When the etch step (*Ge)2(*GeH)Ge(OH) + HF(g) → (*Ge)2GeF(OH) + *GeH2 (HF breaking the Ge-Ge dimer bond) on (2×1)-reconstructed Ge(100) surface with each dimer atom capped by a single H (A_cell = 1.28 nm²) is calculated with HSE06-D3(BJ)//r²SCAN+rVV10 (remark: r2SCAN+rVV10 missed its lab check on barriers), the activation barrier (from the adsorbed state) is 1.60 eV, the transition-state energy (relative to the separated reactants) is 1.00 eV and the reverse barrier is 1.50 eV.
When the reaction O-H* + BCl3 + NMe3 → O-BCl2* + NMe3·HCl (first ligand exchange) on (101)-oriented alpha-cristobalite SiO₂ with a silanol number of 4.9 OH/nm2 (all single silanols) (A_cell = 1.63 nm²) is calculated with RPBE//r²SCAN+rVV10 (remark: r2SCAN+rVV10 missed its lab check on barriers; a higher saddle may lie on the way; other bonds change too), the activation barrier (from the adsorbed state) is 0.59 eV, the transition-state energy (relative to the separated reactants) is -0.02 eV, the reverse barrier (largest rise from a minimum to a saddle) is 1.24 eV and the overall barrier (largest rise from any state to a later one, desorption included) is 0.59 eV.
When the etch step (*N)2(*NH)SiH + HF(g) → (*N)2SiHF···*NH2 (HF adding across the Si-N back bond (to *NH)) on β-Si3N4(0001) with 6.0 Si-H and 6.0 NH per nm² (1.50 nm² cell) is calculated with HSE06-D3(BJ)//r²SCAN+rVV10 with a CCSD(T) cluster correction (remark: r2SCAN+rVV10 missed its lab check on barriers), the activation barrier (from the adsorbed state) is 1.27 eV, the transition-state energy (relative to the separated reactants) is 0.83 eV and the reverse barrier is 0.72 eV.
We ran ωB97M-V//r²SCAN+rVV10 on the ligand transfer F* + BCl3 → Cl* + BFCl2, which hands Cl to a top Sn atom (originally bonded to 6 F; already with 1 Cl in place of as many F) on (001)-oriented SnF₄ surface (1.65 nm² slab cell) (remark: r2SCAN+rVV10 missed its lab check on barriers) and found that its activation barrier (from the adsorbed state) is 0.78 eV, its transition-state energy (relative to the separated reactants) is 0.49 eV and its reverse barrier (from the adsorbed products) is 0.15 eV.
When the reaction PH2* → PH* + H* (decomposition of an adsorbed fragment; the group's H moves to a surface Si atom that is two bonds from its site, and its P atom bonds to a surface Si atom that is two bonds from its site) at the two atoms of one dimer (Si-PH2 and Si-H) on otherwise clean Si(001)-2×1 at ε∥ = +3.0% (in-plane supercell area 2.51 nm²) is calculated with rev-vdW-DF2//r²SCAN+rVV10 (remark: r2SCAN+rVV10 missed its lab check on barriers; a bare dimer is flat rather than buckled in some state; a spin crossing wasn't calculated; its electronic state is in doubt; on this stretched face a flat dimer may be lower), the activation barrier (largest rise from a minimum to a saddle) is 1.10 eV.
When the reaction AsH3(g) + Cl* → AsH2* + HCl(g) (exchange with a surface group; the molecule's H atom bonds to the surface group's Cl atom, and the rest of the molecule stays on the surface) at a surface In atom on otherwise unpassivated InP(110) surface (neighbouring P site occupied by H, cell area 1.47 nm²) is calculated with ωB97M-V//r²SCAN+rVV10 (remark: not checked against measurements; the barrier may be largely the molecule's release from another site; the saddle may be that of another motion), the activation barrier (from the adsorbed state) is 1.28 eV, the transition-state energy (relative to the separated reactants) is 0.39 eV, the reverse barrier (from the adsorbed products) is 0.02 eV and the overall barrier (largest rise from any state to a later one, desorption included) is 1.71 eV.